Calculated properties

r2SCAN run on amorphous indium gallium oxide with an atomic In:Ga ratio of 1:5, Ga atom (bonded to 5 O; 3.87 Å from the defect) at an O vacancy holding two H (charge 0; as two H on metals; the missing O was bonded to 1 In and 2 Ga; nearest metals Ga at 2.0 Å, In at 2.0 Å, Ga at 2.4 Å, Ga at 3.0 Å and Ga at 3.2 Å) (remark: such values missed their lab check; a learned potential made the glass) finished: NQCC C_Q for Ga-71 = 11.7 MHz, electric-field-gradient (EFG) asymmetry η = 0.69
LAK on r2SCAN geometries run on amorphous In-Ga-Zn-O (In:Ga:Zn = 1:3:2), Ga atom (neighbours O at 1.80, 1.81, 1.85 and 1.91 Å; nearest metal Ga at 2.85 Å; 2.44 Å from the defect) at interstitial H (charge +1; as a hydroxyl; nearest metals Ga at 2.4 Å, Ga at 2.5 Å, Ga at 2.5 Å, Zn at 2.6 Å and In at 3.1 Å) (remark: such values missed their lab check; a learned potential made the glass) finished: NQCC C_Q for Ga-71 = -22.7 MHz, electric-field-gradient (EFG) asymmetry η = 0.79
r2SCAN run on Ga2O3 in the amorphous state, Ga atom (bonded to 4 O; 3.22 Å from the defect) at an O vacancy holding two H (charge 0; as two H on metals; the missing O was bonded to 3 Ga; nearest metals Ga at 1.7 Å, Ga at 2.1 Å, Ga at 2.9 Å, Ga at 3.2 Å and Ga at 3.5 Å) (remark: such values missed their lab check; a learned potential made the glass) finished: NQCC C_Q for Ga-71 = -22.7 MHz, electric-field-gradient (EFG) asymmetry η = 0.12
HSE06 on r2SCAN geometries run on amorphous indium gallium oxide with an atomic In:Ga ratio of 2:1, Ga atom (bonded to 5 O; 3.54 Å from the defect) at an O vacancy holding one H (charge -1; as H on metal; the missing O was bonded to 3 In and 1 Ga; nearest metals In at 1.9 Å, Ga at 2.1 Å, In at 2.1 Å, In at 2.6 Å and In at 3.3 Å) (remark: such values missed their lab check; a learned potential made the glass; the structure isn't a minimum in HSE06; it may ionize in a larger cell; metals trap two of the electrons, and in HSE06 such forms are almost never as stable as charge +1) finished: NQCC C_Q for Ga-71 = 16.0 MHz